Simulation summary

Compound, Symmetry, System, Method, Remark, Isotropic ²⁷Al hyperfine coupling a [MHz], Axial ²⁷Al hyperfine coupling b (A∥ = a + 2b) [MHz]
theta-Al2O3, C2/m, "interstitial H, charge 0, spin 1/2, about Cs symmetry, nucleus: Al with 4 O at 1.76 to 1.82 Å and 1 H at 1.98 Å, 1.98 Å from the atom with the most spin, mean of 2 alike", DD-PBE0 on HSE06 geometries, this charge is never the stable one; the isotropic part lacks core polarization, -0.37, 6.78
aluminum nitride, -, "Al self-interstitial, charge 0, spin 1/2, about Cs symmetry, nucleus: Al with 3 N at 1.85 to 2.00 Å and 6 Al at 2.30 to 2.57 Å, part of the defect, 2.3 Å from the atom with the most spin", DD-PBE0 on HSE06 geometries, the isotropic part lacks core polarization, -31.7, 21.6